## O7Pt2Sc2 in Fd-3m
r2SCAN results
static dielectric constant κ: 18

## MgO4Te in P2/c
r2SCAN results
static dielectric constant κ: 10

## AuLaMgP2 in P3m1
r2SCAN results
static dielectric constant κ: 23

## AgCuF6Zn in P-31c
r2SCAN and HSE06 results
static dielectric constant κ: 12

## ε-Bi2O3 in Pccn
r2SCAN results
static dielectric constant κ: 31
measured: Bi2O3 (P21/c): static permittivity = 18.2 (298 K, at 2 MHz)

## GeRuS in Pmn21
r2SCAN results
static dielectric constant κ: 28

## Ba3CaSe4 in Cmmm
r2SCAN and r2SCAN+rVV10 results
static dielectric constant κ: 13

## Ag4MnSb2S6 in P21/c
r2SCAN and PBEsol+U results
static dielectric constant κ: 17